{"formula": "Ga4TeSeS2", "sg": "P3m1", "xc": "PBE+D3(BJ)", "m_h* (harmonic average over directions) [m0]": 0.246, "Hill-averaged shear modulus G_H [GPa]": 20.63, "VRH Young's modulus [GPa]": 50.96, "C11 [GPa]": 93.53, "C12 [GPa]": 25.53}